Task: estimate the HISS result for interstitial O close to the interface of Al2O3 on the Ga-terminated (001) surface of GaAs (6.2 Å into the amorphous Al2O3 from interface 1, the upper cation-terminated (001) face of GaAs against Al2O3, bonded to 1 Al + 1 O at charge 0, bonded to 3 Al at charge -2) (remark: one site in one model; shallow levels aren't counted; the defect moves or rebonds away from this site; its depth differs with its charge).
Answer: equilibrium defect charge state across the full band gap of GaAs -2 e